Simulation summary

At the LDA (VWN) level, MgGeS2 in P4/mmm shows a calculated band gap of 0.0 eV.